Computed values

Q: What does PBE give for the neutral fluorine self-interstitial in rhombohedral LiPtF<sub>6</sub> in R-3, no. 148 (vs. pure elements, 32 atoms/cell)?
A: The E<sub>f</sub> is 1.17 eV.